Calculated properties

Compound & Space group & Case & Functional & Remark & Maximum zone-center phonon frequency (no LO-TO splitting) [1/cm] \\
\hline
InNi2Si2 & I4/mmm & - & GGA-PBEsol & without LO-TO splitting & 456 \\
PbTaO3 & Pm-3m & - & HSE & without LO-TO splitting & 550 \\
KRhSe2 & R3m & (0001) plane strained biaxially by +3%, remaining dimensions unchanged & GGA-PBEsol & without LO-TO splitting & 227 \\
Mg3BN3 & P4/mmm & - & vdW-DF3-opt1 & without LO-TO splitting & 1733 \\
NaGeCl3 & R3c & (0001) plane strained biaxially by +2.25%, remaining dimensions unchanged & GGA-PBEsol & without LO-TO splitting & 295 \\
LiCdPTe4 & I-4 & - & optB88-vdW & without LO-TO splitting & 326 \\
Ag3TaSe4 & P-43m & - & r²SCAN & without LO-TO splitting & 251 \\
Pb3HgS2Te2 & P3m1 & - & PET-OMat-S (machine-learned potential) & without LO-TO splitting & 212 \\
Nb2TiAu2 & I4/mmm & - & HSE & without LO-TO splitting & 276 \\
CaPbSe2 & P4/mmm & - & r²SCAN & without LO-TO splitting & 159 \\
TiIrCu & Cmcm & - & PET-OMAD-S (machine-learned potential) & without LO-TO splitting & 289 \\
Zn2Cd2OTe3 & C2 & - & GGA-PBEsol & without LO-TO splitting & 445 \\
TlBiSTe & R3m & - & r²SCAN & without LO-TO splitting & 177 \\
Ta2WMoSe8 & P3m1 & - & rVV10 & without LO-TO splitting & 319 \\
InB3P3As & P3m1 & - & LDA & without LO-TO splitting & 786 \\
cadmium cyanamide & R-3m & - & PET-OMAD-S (machine-learned potential) & without LO-TO splitting & 2030 \\